## gaseous Hf(OSi(OCH3)(OSiH3)2)(CH3O)2Cp
ωB97X-D3(BJ) results
dipole moment: 2.46 D

## single gas-phase pair of neutral Ti and Ta atoms, sign convention: + for a positive Ta end, state: lowest found
scalar-relativistic r²SCAN results
permanent dipole moment (PDM) at R = 1.3 Å: -0.52 D
permanent dipole moment (PDM) at R = 1.4 Å: -0.70 D
permanent dipole moment (PDM) at R = 1.5 Å: -3.09 D
permanent dipole moment (PDM) at R = 1.6 Å: -2.96 D
permanent dipole moment (PDM) at R = 1.8 Å: -2.61 D
permanent dipole moment (PDM) at R = 2 Å: -2.52 D

## single gas-phase pair of neutral Cd and Pt atoms, sign convention: + for a positive Pt end, state: lowest found
scalar-relativistic r²SCAN results
permanent dipole moment (PDM) at R = 1.5 Å: 0.24 D
permanent dipole moment (PDM) at R = 1.6 Å: -0.52 D
permanent dipole moment (PDM) at R = 1.8 Å: -1.63 D
permanent dipole moment (PDM) at R = 2 Å: -2.14 D
permanent dipole moment (PDM) at R = 2.2 Å: -2.19 D
permanent dipole moment (PDM) at R = 2.4 Å: -1.80 D

## an isolated pair of neutral Sc and Te atoms, lowest electronic state found, positive if the Te end is positive
scalar-relativistic r²SCAN results
permanent dipole moment (PDM) at R = 1.2 Å: -1.68 D
permanent dipole moment (PDM) at R = 1.3 Å: -1.73 D
permanent dipole moment (PDM) at R = 1.4 Å: -0.35 D
permanent dipole moment (PDM) at R = 1.5 Å: -1.46 D
permanent dipole moment (PDM) at R = 1.6 Å: -1.86 D
permanent dipole moment (PDM) at R = 1.8 Å: -3.80 D

## single gas-phase pair of neutral I and Ir atoms, sign convention: + for a positive Ir end, state: lowest found
scalar-relativistic r²SCAN results
permanent dipole moment (PDM) at R = 0.4 Å: -1.18 D
permanent dipole moment (PDM) at R = 0.45 Å: 1.34 D
permanent dipole moment (PDM) at R = 0.5 Å: 1.11 D
permanent dipole moment (PDM) at R = 0.6 Å: -2.92 D
permanent dipole moment (PDM) at R = 0.7 Å: -4.19 D
permanent dipole moment (PDM) at R = 0.8 Å: -4.46 D

## gaseous RhS2, name: rhodium disulfide
ωB97M-V without VV10//ωB97X-D3(BJ) results
remark: a ground state's spin is unsure; a species has a lower, rearranged form
dipole moment: 2.52 D

## gaseous PdH(acac), name: (acetylacetonato)hydridopalladium
ωB97M-V without VV10//ωB97X-D3(BJ) results
dipole moment: 1.97 D

## gaseous GaMe2(dmp), name: (3-dimethylaminopropyl)dimethylgallium
ωB97M-V without VV10//ωB97X-D3(BJ) results
dipole moment: 3.70 D

## gaseous InMe3(NMe3), name: trimethyl(trimethylamine)indium
ωB97M-V without VV10//ωB97X-D3(BJ) results
dipole moment: 3.89 D

## gaseous In(MeCp)3
PBE0-D3(BJ) results
dipole moment: 0.65 D
ε_HOMO: -5.98 eV
calculated E_gap (HOMO-LUMO): 4.72 eV
zero-point correction: 869.9 kJ/mol
S°_298: 627 J/(mol K)
calculated harmonic wavenumber of the strongest IR absorption band: 828 cm-1

## single gas-phase pair of neutral C and Br atoms, sign convention: + for a positive Br end, state: lowest found
scalar-relativistic r²SCAN results
permanent dipole moment (PDM) at R = 0.4 Å: 0.13 D
permanent dipole moment (PDM) at R = 0.45 Å: -0.18 D
permanent dipole moment (PDM) at R = 0.5 Å: -0.79 D
permanent dipole moment (PDM) at R = 0.6 Å: -1.54 D
permanent dipole moment (PDM) at R = 0.7 Å: -1.58 D
permanent dipole moment (PDM) at R = 0.8 Å: 1.50 D

## single gas-phase pair of neutral Be and Hg atoms, sign convention: + for a positive Hg end, state: lowest found
scalar-relativistic r²SCAN results
permanent dipole moment (PDM) at R = 0.45 Å: -1.00 D
permanent dipole moment (PDM) at R = 0.5 Å: -0.98 D
permanent dipole moment (PDM) at R = 0.6 Å: -1.35 D
permanent dipole moment (PDM) at R = 0.7 Å: -2.50 D
permanent dipole moment (PDM) at R = 0.8 Å: -1.17 D
permanent dipole moment (PDM) at R = 0.9 Å: -0.30 D